Calculated properties

compound; space group; functional; theoretical smallest direct gap [eV]
KLiS; P4/nmm; HISS; 4.700